formula & space group & system & experiment & theory & result \\
\hline
PbSrHfSnO$_{6}$ & Pmmm, #47 & - & - & DFT-PBE & a-axis length 4.157 Å; lattice parameter b 5.828 Å; c-axis length 5.838 Å; density 8.077 g/cm^3; average nearest-neighbor distance ⟨d$_{NN}$⟩ 2.233 Å; smallest first-neighbour distance of oxygen 2.056 Å \\
CuSn$_{2}$GeO$_{4}$ & Cm, #8 & at 2 GPa & - & rev-vdW-DF2 & a-axis length 4.835 Å; lattice parameter b 4.493 Å; c-axis length 10.72 Å; density 6.355 g/cm^3; average nearest-neighbor distance ⟨d$_{NN}$⟩ 2.026 Å; average of the 2 shortest interatomic distances from the Cu site 2.033 Å \\
TaMoC$_{2}$ & P4/mmm, #123 & -2% uniaxial strain along [110] & - & DFT-PBE & a-axis length 3.103 Å; c-axis length 4.440 Å; density 11.69 g/cm^3; average nearest-neighbor distance ⟨d$_{NN}$⟩ 2.168 Å; smallest first-neighbour distance of tantalum 2.168 Å; longest Ta–X distance (X = first-shell neighbor) 2.220 Å \\
GdCo4B4 & P42/nmc & +1.2% uniaxial strain along [110] & unstrained GdCo4B4 (P42/nmc): a = 5.043, c = 7.049 Å (298 K) & DFT-PBE & a-axis length 5.038 Å; c-axis length 6.990 Å; density 8.166 g/cm^3; average nearest-neighbor distance ⟨d$_{NN}$⟩ 2.008 Å; smallest first-neighbour distance of cobalt 2.051 Å; longest Co–X distance (X = first-shell neighbor) 2.121 Å \\
In$_{2}$GaSb$_{3}$ & I$\bar{4}$m2, #119 & - & - & DFT-PBEsol & a-axis length 4.518 Å; c-axis length 19.16 Å; density 5.645 g/cm^3; average nearest-neighbor distance ⟨d$_{NN}$⟩ 2.746 Å \\
TaRe & Cmmm & - & - & DFT (LDA) & a-axis length 3.143 Å; lattice parameter b 4.510 Å; c-axis length 4.404 Å; density 19.54 g/cm^3; average nearest-neighbor distance ⟨d$_{NN}$⟩ 2.705 Å; smallest first-neighbour distance of tantalum 2.705 Å \\
Mn$_{2}$NiAuSb$_{2}$ & R3m, #160 & - & - & DFT-PBE & a-axis length 4.353 Å; c-axis length 21.65 Å; density 8.537 g/cm^3; average nearest-neighbor distance ⟨d$_{NN}$⟩ 2.592 Å; smallest first-neighbour distance of gold 2.717 Å; longest Au–X distance (X = first-shell neighbor) 2.845 Å \\
SnGe$_{7}$ & Cm, #8 & at 0.5 GPa & - & DFT-PBE & a-axis length 13.74 Å; lattice parameter b 4.142 Å; c-axis length 7.189 Å; density 5.169 g/cm^3; average nearest-neighbor distance ⟨d$_{NN}$⟩ 2.506 Å; smallest first-neighbour distance of tin 2.616 Å \\